First-principles data

r2SCAN+rVV10 gives C3H6KO7P (P2_12_12_1, No. 19) a formation energy of -1.23 eV per atom.

r2SCAN meta-GGA predicts that Sc2Ni4ZnGe3 (P-4m2) has a formation energy of -0.56 eV per atom.

r2SCAN+U predicts that Na3Fe(SO4)3 (R-3, No. 148) has a formation energy of -1.86 eV per atom.

r2SCAN meta-GGA predicts that Ag2Au (Cm) has a formation energy of -0.05 eV per atom.